Calculated properties

| crystal | symmetry | case | method | remark | result | lab value |
|---|---|---|---|---|---|---|
| In₄TeSeS₂ | - | 2D sheet | PBEsol+D3(BJ) | - | orientationally averaged effective hole mass (harmonic average) 0.270 m_0 | - |
| β-lead difluoride | - | (001) biaxial strain, ε = +2.4% | SCAN | - | orientationally averaged effective hole mass (harmonic average) 3.247 m_0; ΔE vs. the undeformed cell 6.516 meV/atom; average in-plane stress (tensile positive) 2.844 GPa | - |
| ordered Hf₀.₇₅Zr₀.₂₅O₂ | P1, No. 1 | - | r2SCAN meta-GGA | - | orientationally averaged effective hole mass (harmonic average) 2.519 m_0 | - |
| ordered W₀.₅Mo₀.₅Te₂ | P-6m2, No. 187 | under 4.5 GPa | rev-vdW-DF2 | doubtful | orientationally averaged effective hole mass (harmonic average) 4.015 m_0 | - |
| SnGe2SiO8 | Imm2 | - | r2SCAN meta-GGA | - | orientationally averaged effective hole mass (harmonic average) 1.337 m_0 | - |
| alpha-cristobalite germanium oxide | P4₁2₁2, No. 92 | - | DFT (PBEsol) | - | orientationally averaged effective hole mass (harmonic average) 2.721 m_0 | - |
| HfSnS₄ | Imma, No. 74 | - | PBE+rVV10L | doubtful | orientationally averaged effective hole mass (harmonic average) 0.742 m_0 | - |
| ScZnInO4 | R3m | - | r2SCAN+rVV10 | - | orientationally averaged effective hole mass (harmonic average) 1.901 m_0 | - |
| KLaZr₂O₆ | I-42m, No. 121 | (001) biaxial strain, ε = +2.4% | r2SCAN meta-GGA | - | orientationally averaged effective hole mass (harmonic average) 1.397 m_0; ΔE vs. the undeformed cell 13.56 meV/atom; average in-plane stress (tensile positive) 6.553 GPa | - |
| PbSnSSe | Amm2 | +1.6% uniaxial strain along [100] | r2SCAN+rVV10 | - | orientationally averaged effective hole mass (harmonic average) 0.169 m_0 | - |
| In4GaScN6 | Cm | - | optB88-vdW | - | orientationally averaged effective hole mass (harmonic average) 0.388 m_0 | - |
| 27R-silicon carbide | R3m, No. 160 | - | DFT (PBE) | - | orientationally averaged effective hole mass (harmonic average) 0.641 m_0 | SiC (4H, P63mc): hole mass 1 m_e (300 K) |
| wurtzite cadmium(II) sulfide | P6₃mc, No. 186 | - | PBE+D4 | - | orientationally averaged effective hole mass (harmonic average) 0.339 m_0 | hole mass 0.8 m_e (density-of-states) |
| calcite-type zinc carbonate | - | under 15 GPa | optB88-vdW | - | orientationally averaged effective hole mass (harmonic average) 1.631 m_0 | - |
| In₃GaSe₃S | - | 2D sheet, in-plane εxx = εyy = -1.2% | r2SCAN meta-GGA | - | orientationally averaged effective hole mass (harmonic average) 0.309 m_0 | - |
| Ge₃Hf₃N₈ | Pm, No. 6 | - | DFT (PBEsol) | doubtful | orientationally averaged effective hole mass (harmonic average) 1.438 m_0 | - |
| ordered In₀.₅Ga₀.₅N | Cm, No. 8 | - | DFT (PBE) | - | orientationally averaged effective hole mass (harmonic average) 0.141 m_0 | - |
| Ga₂AlN₃ | Imm2, No. 44 | - | PW91 | - | orientationally averaged effective hole mass (harmonic average) 0.476 m_0 | - |
| Al₅BN₆ | P3m1, No. 156 | under 5 GPa | DFT (PBEsol) | - | orientationally averaged effective hole mass (harmonic average) 0.882 m_0 | - |
| PbAl₂TiO₆ | P4/mmm, No. 123 | under 5 GPa | DFT (PBE) | doubtful | orientationally averaged effective hole mass (harmonic average) 0.407 m_0 | - |
| ordered Ga₀.₇₅Al₀.₂₅P | R3m, No. 160 | - | revTPSS | - | orientationally averaged effective hole mass (harmonic average) 0.280 m_0 | - |
| Pb₂ZrSnO₆ | Fm-3m, No. 225 | - | r2SCAN meta-GGA | doubtful | orientationally averaged effective hole mass (harmonic average) 0.823 m_0 | - |
| WMoS₂Se₂ | P3m1, No. 156 | (0001) biaxial strain, ε = +0.5% | GLLB-SC | - | orientationally averaged effective hole mass (harmonic average) 0.751 m_0 | - |
| Rb₂ScAgBr₆ | Fm-3m, No. 225 | (111) biaxial strain, ε∥ = +4.5%, ε⊥ = 0 | DFT (PBE) | doubtful | orientationally averaged effective hole mass (harmonic average) 0.776 m_0 | - |